K8O3Br2 in C2/m / r2SCAN+rVV10 shifted to the HSE06 gap / RI at 589 nm (vibration direction 49° from a): 1.71 / refractive index for 589 nm light polarised parallel to the b-axis: 1.73 / refractive index n for 589 nm light polarised at 30° to the c axis: 1.73
CsSbH2Br8 in P-1 / HSE06 / calculated VBM–CBM gap: 2.0 eV
Rb2FeNpO6 in Fm-3m / r2SCAN+U / E_form: -2.3 eV/atom
Tl2TiBr2Cl4 in C2/m / HSE06 / calculated lowest direct bandgap: 2.84 eV / calculated fundamental gap including spin–orbit effects: 2.57 eV / calculated spin-orbit-corrected direct band-gap energy: 2.81 eV
LiSGaF (LiSrGaF6) in P-31c / r2SCAN / hole effective mass in the ab plane: 20 m₀ / hole eff. mass (c direction): 21 m₀
tetragonal CuTc2Zr3 in P4/mmm, tetragonal / r2SCAN / ε″ (interband, 3 eV): 23 / ε″ (interband, 5 eV): 12
cubic Au3Ba2Sr2 in I213, cubic / r2SCAN / barium 5p occupation number per atom: 6.0 / barium 5p band centre (filled states only, Fermi level at zero): -14.39 eV / gold 5d occupation number per atom: 9.9 / gold 5d band centre (filled states only, Fermi level at zero): -4.71 eV
PdVS2 in P-6m2 / r2SCAN / G: 55.5 GPa / Young's modulus of elasticity: 144 GPa / Poisson's coefficient ν: 0.30 / ρ_calc: 5.78 g/cm3 / inverse volume compressibility: 106 GPa / elastic anisotropy (universal index): 2.0
NiIr5 in Cm / r2SCAN / calculated VBM–CBM gap: 0.0 eV
monoclinic AgGaGe2O6 in C2/c, monoclinic / r2SCAN / density-of-states mass of conduction electrons: 0.36 m₀ / conduction-band effective DOS at 300 K: 5.4e+18 per cm³ / energy separation to the next conduction band: 2.62 eV / hole mass: 7.1 m₀ / hole density-of-states effective mass: 7.0 m₀ / effective density of states at the valence band edge at 300 K: 4.6e+20 per cm³
tetragonal AgCu2MnSe4 in I-42m, tetragonal / r2SCAN / E_form: -0.3 eV/atom
monoclinic MnO4V2 in P21/c, monoclinic / r2SCAN+U / density-of-states mass of conduction electrons: 13 m₀ / conduction-band effective DOS at 300 K: 1.2e+21 per cm³ / splitting between the lowest CB and the next like-spin CB: 0.00 eV / hole mass: 5.2 m₀ / hole density-of-states effective mass: 8.8 m₀ / effective density of states at the valence band edge at 300 K: 6.6e+20 per cm³